First-principles data

crystal & system & method & remark & result \\
\hline
clean a-InGaZnO$_4$ slab & surface Ga atom (bonded to 3 O, and to C of the adsorbate; 1.5 Å below the adsorbate-free surface's top heavy atom) beside reacted GaMe3 (split into C2H6Ga (on O) and CH3 (on Ga)), 0.86 nm⁻² coverage & PBEsol ΔSCF on r2SCAN+rVV10 geometries & its lab check passed, but had no case like this; one small patch, and a learned potential made the glass; its calibration, in a metal, may not carry over; other products may be lower & Ga 2p3/2 core-level binding energy (CLBE, from the surface's pre-adsorption vacuum level, aligned to one measured peak) 1122.17 eV \\
GaN(10-10), with one F on each top Ga and one H on each top N & - & PBEsol ΔSCF on r2SCAN+rVV10 geometries & its lab check passed, but had no case like this; its calibration, in a metal, may not carry over & Ga 2p3/2 binding energy (interior line, about 6 Å deep, referenced to the vacuum level, calibrated to one measured line) 1123.42 eV \\
bare GaAs(110) & surface Ga atom (bonded to 3 As, and to O of the adsorbate; 0.5 Å below the adsorbate-free surface's top heavy atom; one of 2 alike) beside reacted O3 (split into O2 (on As and Ga) and O (on Ga)), coverage 0.74 per nm² & HSE06 ΔSCF on r2SCAN+rVV10 geometries & its lab check passed, but had no case like this; its calibration, in a metal, may not carry over; other products may be lower & Ga 2p3/2 core-level binding energy (CLBE, from the surface's pre-adsorption vacuum level, aligned to one measured peak) 1122.09 eV \\
bare β-Ga2O3(010) & surface Ga atom (bonded to 3 O, and to Cl of the adsorbate; 0.1 Å above the adsorbate-free surface's top heavy atom) beside the adsorbed product of the step MoO2Cl2 → MoO2Cl* + Cl*, coverage 0.73 per nm² & PBEsol ΔSCF on r2SCAN+rVV10 geometries & its lab check passed, but had no case like this; the surface is metastable, as it has a lower form; its calibration, in a metal, may not carry over; the product may have lower forms & Ga 2p3/2 core-level binding energy (CLBE, from the surface's pre-adsorption vacuum level, aligned to one measured peak) 1123.01 eV \\